Computed values

crystal; symmetry; system; method; relative coherence contribution to the lattice thermal conductivity at 300 K (BTE, machine-learned potential) [%]; fraction of the scattering of heat-carrying phonons arising from four-phonon (4ph) processes at 300 K in a Boltzmann transport calculation with a machine learning interatomic potential (MLIP) [%]; κ-weighted median phonon MFP (MLIP, BTE, 300 K) [nm]; phonon thermal conductivity along a at 300 K from the BTE with MLIP force constants [W/m-K]; κ_lat along the b axis at 300 K from the phonon Boltzmann equation with a machine-learned potential [W/m-K]; κL along c at 300 K (MLIP-BTE) [W/m-K]
ZnGeN₂ (zinc germanium dinitride); Pna2₁; temperature: 300; Boltzmann equation in PET-MAD, on a structure that the potential relaxed and DFT didn't; 0.40; 3.5; 451.0; 66.56; 63.39; 70.65
LiZnP (lithium zinc phosphide); F4̄3m; temperature: 300; Boltzmann equation in PET-MAD, on a structure that the potential relaxed and DFT didn't; 1.30; 7.1; 122.7; 9.67; 9.67; 9.67
CdAlAsTe; R3m; temperature: 300; Boltzmann equation in PET-MAD, on a structure that the potential relaxed and DFT didn't; 0.52; 17.9; 54.1; 11.30; 11.30; 8.68
Li₂BeGe; F4̄3m; temperature: 300; Boltzmann equation in PET-MAD, on a structure that the potential relaxed and DFT didn't; 3.38; 4.7; 33.2; 9.04; 9.04; 9.04
CsRb2GaOS2; P21/c; temperature: 300; Boltzmann equation in PET-MAD, on a structure that the potential relaxed and DFT didn't; 33.75; 11.1; 11.7; 0.51; 0.43; 0.55
BeZnAl₂As₂Te₂; R3m; temperature: 300; Boltzmann equation in PET-MAD, on a structure that the potential relaxed and DFT didn't; 0.29; 12.2; 112.0; 31.00; 31.00; 14.11
Sr₃Pb₃Cu₃Sn₃SbS₁₆; R3c; temperature: 300; Boltzmann equation in PET-MAD, on a structure that the potential relaxed and DFT didn't; 42.99; 10.3; 33.9; 0.49; 0.49; 0.48
Mg₃ZnO₄; Pm3̄m; temperature: 300; Boltzmann equation in PET-MAD, on a structure that the potential relaxed and DFT didn't; 3.44; 6.8; 66.8; 19.36; 19.36; 19.36